Simulation summary

formula, system, functional, remark, result
"slab model of the antipolar orthorhombic Pbca ZrO2 (010) surface (free-standing, 6 cation layers)", "indices referred to a 10.1 × 5.3 × 5.1 Å cell, in-plane lattice parameters optimized, as-cut areas used, clean surfaces", one-shot HSE06 on r²SCAN+rVV10 orbitals and geometries, not checked against measurements, surface energy γ (mean of both faces) 1.51 J/m²; energy with respect to the bulk monoclinic (P21/c) phase 456.6 meV per cation; total energy of the corresponding bulk phase relative to the bulk m-phase (P21/c) 54.5 meV per cation
"substrate-free Hf0.5Zr0.5O2 film with a thickness of 8 cation layers, cut parallel to the (101) plane of the polar Pca21 crystal", "polar axis: c, ordering: alternate Hf/Zr planes, positive face: F⁻ added, negative face: O → F, count on each face: 1 per 37 Å² cell", r²SCAN on r²SCAN+rVV10 geometries, not checked against measurements, "surface energy γ (mean of both faces, relative to the crystal and free HF and H2O at 0 K) 1.04 J/m²; excess energy over the bulk monoclinic (P21/c) polymorph and free HF and H2O molecules at 0 K 353.5 meV per cation; total energy of the corresponding bulk phase relative to the bulk m-phase (P21/c) 54.6 meV per cation; ΔE_rxn per surface charge pair for bare slab + HF → modified slab + H2O -4.182 eV; difference in vacuum energy level, positively poled face minus negatively poled face -0.51 eV"
free-standing (-101) slab of monoclinic (P21/c) HfO2 with 12 cation layers, pristine surface, r²SCAN on r²SCAN+rVV10 geometries, not checked against measurements, surface energy γ (mean of both faces) 1.61 J/m²; energy with respect to the bulk monoclinic (P21/c) phase 291.1 meV per cation; magnitude of the vacuum-level step across the film 0.00 eV